## Co2Ni2Pd (I4/mmm), (101)-oriented surface, 10.0 Å thick film
r²SCAN results
net magnetic moment μ: 1.15 Bohr magnetons per atom

## Mn2Ge (I4/mmm), (001) surface, 6.1 Å film
GGA-PBEsol results
net magnetic moment μ: 1.10 Bohr magnetons per atom